First-principles data

| crystal | theory | elastic stiffness coefficient c33 [GPa] | elastic stiffness coefficient c44 [GPa] | elastic stiffness coefficient c66 [GPa] | experiment |
|---|---|---|---|---|---|
| cubic GaAs | r2SCAN+rVV10 | 119 | 61.1 | 61.1 | C44 59.4 GPa (zinc blende, 300 K) |
| diaspore (AlO(OH)) | r2SCAN0 | 264 | 105 | 138 | - |